Simulation summary

[HISS] Ti2Co2NiSi4 [P-3m1], (11-20) surface, 3.8 Å film: E_vac − E_F = 4.18 eV
[DFT-r2SCAN] Ag3Y2Ba, (110) slab, ≈8-Å-thick layer with the outermost Ba substituted by Sr, indices in the ordered crystal's lattice basis: E_vac − E_F = 2.98 eV
[DFT-r2SCAN] InNbTi2 (110) [P4/mmm, #123], 9.4-Å-thick slab: E_vac − E_F = 4.44 eV
[DFT (LDA)] ullmannite (nickel antimony sulfide), (001) face, 11.7-Å-thick slab: E_vac − E_F = 4.83 eV